DFT results

HSE06 predicts that gallium-site cadmium paired with gallium-site indium in alpha-gallium nitride (charge +1, spin 1, about C1 symmetry, nucleus: Cd with 4 N at 2.11 to 2.20 Å, part of the defect, 2.19 Å from the atom with the most spin) (remark: the isotropic part lacks core polarization) has a principal component of the ¹¹¹Cd A tensor smallest in absolute value of 433 MHz, an intermediate-magnitude principal value of the ¹¹¹Cd hyperfine tensor of 441 MHz and a principal component of the ¹¹¹Cd A tensor largest in absolute value of 500 MHz.